Compound  Case  Functional  (PF/τ)_max (300 K) [×10¹⁰ W/(m K² s)]  (PF/τ)_max (600 K) [×10¹⁰ W/(m K² s)]  (PF/τ)_max (900 K) [×10¹⁰ W/(m K² s)]
thortveitite-type scandium digermanate  negative charge carriers (e⁻)  HSE06+SOC  6.6  20  33